Computed values

1. the reaction SiHBr2* → SiHBr* + Br* on Mo/Si-terminated tetragonal MoSi2(110): rev-vdW-DF2 (remark: not checked against measurements) reaction energy (each species adsorbed separately) -0.05 eV
2. otherwise uncovered (2×1) Si(001) with SB steps in the rebonded configuration, reaction Br* + H* → HBr(g) (recombinative desorption) at the two atoms of the upper terrace's last dimer (Si-Br and Ge-H), 4.73 nm² cell: r²SCAN+rVV10 (remark: not checked against measurements; a structure isn't fully relaxed; the steps were kept buckled, though a level form with spins is lower in some methods) reaction energy (to the adsorbed products, before desorption) 2.38 eV
3. reaction Co(tmeda)Cl2* + O* → Co(CH3N(CH3)CH2CHN(CH3)CH3)Cl2* + OH* on Co(0001), tmeda: tetramethylethylenediamine: optB88-vdW//rev-vdW-DF2 (remark: this method puts whole depositions too far uphill; a bond is so stretched that an adsorbate may be little more than its pieces) reaction energy (each species adsorbed separately) 1.21 eV
4. CH3CHNCH3* → CH3CNCH3* + H* step on the (001) face of Al/Cu-terminated η2-CuAl, indexed with b < c < a: rev-vdW-DF2 (remark: not checked against measurements) reaction energy (each species adsorbed separately) 0.15 eV
5. the reaction SiH3Cl* → SiH2Cl* + H* on Ru/Si-terminated CsCl-type RuSi(110) precovered with 6.2 CO per nm², 0.97 nm² cell: RPBE//rev-vdW-DF2 (remark: not checked against measurements; it may split as it lands) reaction energy (each species adsorbed separately) -0.26 eV
6. dissociation of adsorbed SiH3CH3 into adsorbed CH3 and SiH3 on the Si-terminated (112) surface of tetragonal WSi2 carrying 14.5 Si adatoms per nm², 1.24 nm² cell: rev-vdW-DF2 (remark: not checked against measurements; the surface itself rearranges; the layer rearranges into a lower form than its reference; an adsorbed state may be short-lived; the search may have missed a lower arrangement of the layer) reaction energy (each species adsorbed separately) -1.42 eV
7. GeSe2 in non-crystalline form, reaction Ge-Se + H2O → Ge-OH + H-Se of one molecule with one Ge-Se bond, mean over 3 typical bonds: PBE0-D3(BJ) on r²SCAN+rVV10 geometries (remark: the same calculation in r2SCAN+rVV10 missed its lab check on reaction energies; a learned potential made the glass) reaction energy (from the free gas and the empty glass, negative if favourable) 0.50 eV
8. reaction cyclo[C(CH2CH3)(Si)CHCHCHCH]* → (EtCp)* + Si* on Co/Si-terminated CoSi2(110): optB88-vdW//rev-vdW-DF2 (remark: not checked against measurements) reaction energy (each species adsorbed separately) -0.02 eV
9. reaction Cu(P(CH3)3)(acac)* → Cu(P(CH3)3)* + acac* on Al-terminated θ-CuAl2(001) precovered with 10.9 Al per nm², 1.83 nm² cell, acac: acetylacetonate: r²SCAN+rVV10//rev-vdW-DF2 (remark: this method puts whole depositions too far uphill; the surface itself rearranges; an adsorbed state may be short-lived; it may split as it lands; the layer rearranges into a higher form than its reference, and a lower one may exist) reaction energy (each species adsorbed separately) -1.69 eV
10. iodine transfer from cyclo[C(CH2CH3)(SiI2)CHCHCHCH]* to the Ni/Si-terminated NiSi(010) surface (axes b < a < c), giving cyclo[C(CH2CH3)(SiI)CHCHCHCH]* + I*: r²SCAN+rVV10//rev-vdW-DF2 (remark: not checked against measurements) reaction energy (each species adsorbed separately) -0.41 eV
11. the reaction Si(CH3)3(OC(CH3)(CHC(CH3)(O)))* → Si(CH3)2(OC(CH3)(CHC(CH3)(O)))* + CH3* on Pt(111): optB88-vdW//rev-vdW-DF2 (remark: not checked against measurements) reaction energy (each species adsorbed separately) -1.05 eV
12. Hf2Si2O5N2 in non-crystalline form, reaction Si-O + H2 → Si-H + H-O of one molecule with one Si-O bond, at one 1.63 Å bond picked as typical, with the attacked Si bonded to 1 O and 3 N, and the leaving O to 2 Si at an angle of 132° to the bond: rev-vdW-DF2 on r²SCAN+rVV10 geometries (remark: the same calculation in r2SCAN+rVV10 missed its lab check on reaction energies; a learned potential made the glass; the search is unsure in glasses with a metal; the attacked bond doesn't fully break) reaction energy (from the free gas and the empty glass, negative if favourable) 1.73 eV
13. the reaction Al(CH3CH(CH2)CH3)2(Cp)* → Al(CH3CH(CH2)CH3)2* + (Cp)* on Al-terminated NiAl(100): optB88-vdW//rev-vdW-DF2 (remark: this method puts whole depositions too far uphill; a bond is so stretched that an adsorbate may be little more than its pieces; an adsorbate's ring lies on the surface, and has nearly left its metal) reaction energy (each species adsorbed separately) -0.59 eV
14. the reaction Al(Cp)* → Al* + (Cp)* on Al-terminated Ni2Al3(10-11): RPBE//rev-vdW-DF2 (remark: this method puts whole depositions too far uphill) reaction energy (each species adsorbed separately) -0.25 eV
15. dissociation of cyclo[C(CH3)(SiH2)CHCHCHCH]* into cyclo[C(CH3)(SiH)CHCHCHCH]* and H* on Sc/Si-terminated ScSi(010) (c < a < b setting): r²SCAN+rVV10//rev-vdW-DF2 (remark: not checked against measurements) reaction energy (each species adsorbed separately) -0.09 eV
16. reaction H2* + Cl* → HCl* + H* on Si-terminated Mo5Si3(110): RPBE//rev-vdW-DF2 (remark: not checked against measurements) reaction energy (each species adsorbed separately) 0.73 eV
17. decomposition of N2H4* to NH2NH* + H* over Mo(321) in the presence of coadsorbed cyclopentadienyl (Cp) at 2.4 nm⁻², 1.67 nm² cell: rev-vdW-DF2 (remark: not checked against measurements; the layer has a lower arrangement that the search missed) reaction energy (each species adsorbed separately) -0.86 eV
18. dissociation of adsorbed Al(CH3CH(CH2)CH3)Br2 into adsorbed AlBr2 and adsorbed CH3CH(CH2)CH3 on Al-terminated D023-ZrAl3(110): r²SCAN+rVV10//rev-vdW-DF2 (remark: this method puts whole depositions too far uphill) reaction energy (each species adsorbed separately) 0.29 eV
19. NH2/NH-terminated β-Si3N4(0001) (6.0 and 6.0 nm⁻², respectively), etch step (*N)2SiF2 + HCl(g) → (*N)SiClF2 + *NH (HCl breaking the Si-N back bond; once the site has reacted with 1 HF; the site also has a dative bond to *NH2), 1.50 nm² cell: r²SCAN+rVV10 (remark: not checked against measurements; other bonds change too) reaction energy (from the separated reactants to the product, at the best site found) -1.06 eV
20. the reaction Mo(NH3)I2* → MoI2* + NH3* on Mo/N-terminated β-Mo2N(001): r²SCAN+rVV10//rev-vdW-DF2 (remark: this method puts whole depositions too far uphill; the program warned about an electronic state) reaction energy (each species adsorbed separately) -0.08 eV
21. the reaction HCOOH* → HCO* + OH* on Ru(0001) precovered with 11.8 F per nm², 1.02 nm² cell: r²SCAN+rVV10//rev-vdW-DF2 (remark: not checked against measurements) reaction energy (each species adsorbed separately) 1.28 eV
22. Si3H8* dissociating to SiH3SiH2SiH2* + H* on Co/Si-terminated CoSi(100) at 0.6 iPr-dad/nm², 1.56 nm² cell, iPr-dad: 1,4-diisopropyl-1,4-diazabutadiene: r²SCAN+rVV10//rev-vdW-DF2 (remark: not checked against measurements; an adsorbate has partly split; an adsorbed state may be short-lived; it may split as it lands; the slab's lower magnetic state isn't used) reaction energy (each species adsorbed separately) -0.62 eV
23. OSG network (SiCOH) of composition Si30C10O55H30 with a third as many CH3 groups as silicon atoms, reaction Si-CH3 + H2S → Si-SH + CH4 of one molecule with one Si-CH3 bond, at one 1.84 Å bond picked for a low product, with the attacked Si bonded to 3 O and 1 C, and the leaving C to 3 H and 1 Si at angles of 110°, 111° and 112° to the bond: PBE0-D3(BJ) on r²SCAN+rVV10 geometries (remark: the same calculation in r2SCAN+rVV10 missed its lab check on reaction energies; the glass is a bond-switching model) reaction energy (from the free gas and the empty glass, with the by-product removed to the gas, negative if favourable) -0.70 eV
24. Cu(111) clean surface, reaction Cl* + SiH3* → SiH3Cl (ligand's removal by a reducing agent's fragment; following SiH3Cl → SiH3* + Cl*; the grafted Si is bonded to three Cu of the surface), 0.88 nm² cell: rev-vdW-DF2//r²SCAN+rVV10 (remark: not checked against measurements) reaction energy (to the separated products) 0.84 eV, reaction energy (to the adsorbed products, before desorption) 0.54 eV, desorption energy of the gaseous product 0.30 eV
25. ZnF2(110) with a single ZnF2 unit added, ligand transfer F* + TiCl4 → Cl* + TiFCl3, which hands Cl to the added Zn atom (originally bonded to 5 F), 1.65 nm² cell: r²SCAN+rVV10 (remark: not checked against measurements; the product has a lower form) reaction energy (from the most strongly bound state found to the separated products) 1.75 eV
26. reaction Ti(N(CH3)2)3(Cp)* + H* → Ti(N(CH3)2)3* + CpH* on Si/Ti-terminated C54-TiSi2(131) (axes a < b < c): rev-vdW-DF2 (remark: this method puts whole depositions too far uphill; an adsorbate's ring lies on the surface, and has nearly left its metal) reaction energy (each species adsorbed separately) -1.91 eV
27. the reaction cyclo[C(CC)CCCHCH]* → CHCHC(CC)CC* on Al/Ru-terminated RuAl(110): optB88-vdW//rev-vdW-DF2 (remark: not checked against measurements) reaction energy (each species adsorbed separately) 0.76 eV
28. α-cristobalite SiO2(101) with a single-silanol density of 4.9 nm⁻², reaction O-AlMeCl* + N2H4 → O-AlCl(NHNH2)* + CH4 (co-reactant's ligand exchange; following O-H* + AlMe2Cl → O-AlMeCl* + CH4; the grafted Al is bonded to one O and one OH of the surface), 1.63 nm² cell: HSE06-D3(BJ)//r²SCAN+rVV10 with a CCSD(T) cluster correction (remark: not checked against measurements) reaction energy (from the separated reactants to the separated products) -0.79 eV, reaction energy (from the separated reactants to the adsorbed products, before desorption) -0.97 eV, desorption energy of the gaseous product 0.18 eV
29. decomposition of N2H4* to NH2NH* + H* over Ir(211) in the presence of coadsorbed cyclopentadienyl (Cp) at 1.6 nm⁻², 1.82 nm² cell: rev-vdW-DF2 (remark: not checked against measurements) reaction energy (each species adsorbed separately) -0.70 eV
30. hydroxylated β-Ga2O3 substrate, (010) face, OH site density 5.8 nm^-2 (terminal) and 5.8 nm^-2 (bridging), reaction O-H* + In(NMe2)3 → O-In(NMe2)2* + HNMe2 (first ligand exchange), 1.37 nm² cell: rev-vdW-DF2//r²SCAN+rVV10 (remark: not checked against measurements) reaction energy (from the separated reactants to the separated products) -1.45 eV, reaction energy (from the separated reactants to the separated products, at the best site found) -2.31 eV, reaction energy (from the separated reactants to the adsorbed products, before desorption) -1.64 eV, desorption energy of the gaseous product 0.19 eV
31. fluorinated (110) surface of rutile GeO2, with terminal and bridging F at 5.6 and 5.6 nm⁻² respectively, etch step *GeF + *O + HF(g) + HF(g) → *GeF-F + *O-H + HF(g) (HF splitting its H-F bond over GeF and O, with a second HF as the proton's relay), 1.07 nm² cell: RPBE//r²SCAN+rVV10 (remark: not checked against measurements; other bonds change too; sensitive to the slab's thickness) reaction energy (from the separated reactants to the separated products) 1.19 eV, reaction energy (from the separated reactants to the adsorbed products, before desorption) 1.20 eV, desorption energy of the gaseous product -0.02 eV
32. hydroxylated monoclinic HfO2 (-111) with terminal and bridging OH densities of 2.3 and 2.3 nm⁻² respectively, reaction O-H* + BH3 → O-BH2* + H2 (first ligand exchange), 1.31 nm² cell: HSE06-D3(BJ)//r²SCAN+rVV10 (remark: not checked against measurements; other bonds change too) reaction energy (from the separated reactants to the separated products) -2.23 eV, reaction energy (from the separated reactants to the adsorbed products, before desorption) -2.43 eV, desorption energy of the gaseous product 0.20 eV